First-principles data

Within r²SCAN+U, CoRh₂TiO₆ (R3) is found to have a TC of 1.0 K, a mean-field ordering temperature of 1.9 K, a Weiss temperature θW of 1.9 K, a bandwidth of the spin-wave dispersion of 0.59 meV, a spin stiffness D of 0.35 meV Å² and an A_exch of 0.00 pJ/m.